Ta₂Co₂Al (P4/mbm, no. 127), (001) biaxial strain, ε = -1.5%
functional: MS-B86bl
density of states within about 0.2 eV of the Fermi level: 0.600 states/eV per atom
mean in-plane stress, positive in tension: -3.653 GPa

SbB₃N₂P₂ (P3m1, no. 156)
functional: DFT (r2SCAN)
density of states within about 0.2 eV of the Fermi level: 0.118 states/eV per atom

Au₈In₃Sn (R3m, no. 160)
functional: hybrid DFT (HSE06)
volume: 20.5 Å³ per atom

ScNbMnFe (P42/mmc)
functional: DFT (r2SCAN)
density of states within about 0.2 eV of the Fermi level: 0.840 states/eV per atom
spin polarisation near the Fermi level: -22.95 %
largest spin moment on one atom: 3.067 μB

C₁₈H₁₀S₄ (P-1, no. 2)
functional: HSE06+D3(BJ)
formation energy: 0.06 eV per atom

K₇Ag₅Sb₄O₁₆ (P2, no. 3)
functional: DFT (PBEsol)
lattice constant a: 7.474 Å
lattice constant b: 7.146 Å
lattice constant c: 9.182 Å
density: 5.270 g/cm³
mean distance to the nearest neighbour: 2.161 Å
β of the conventional cell: 91.01 °

Zn₂InSn₂ (I4/mmm, no. 139)
functional: r2SCAN-L
volume: 24.2 Å³ per atom

InB₂N₃ (P6₃/m, no. 176)
functional: hybrid DFT (HSE06)
remark: doubtful: it includes the strain energy of another functional's geometry
formation energy: -0.53 eV per atom

chalcopyrite LiInTe₂
functional: rSCAN
mean electron effective mass: 0.24 electron masses

Ba2Ag2Te2Se (C2/m)
functional: sX-LDA
calculated smallest direct gap: 1.700 eV

monoclinic Y2O3 (C2/m), at 5 GPa
functional: DFT (PBEsol)
mean electron effective mass: 1.08 electron masses

Ag6Si2O7 (P2/c), +3% uniaxial strain along [010]
functional: DFT (r2SCAN)
onset of strong absorption (10 per μm): 2.210 eV
reflectance at 589 nm: 18.95 %
refractive index at 589 nm: 2.464
extinction coefficient at 589 nm: 0.403
refractive index at 193 nm: 1.882
extinction coefficient at 193 nm: 0.947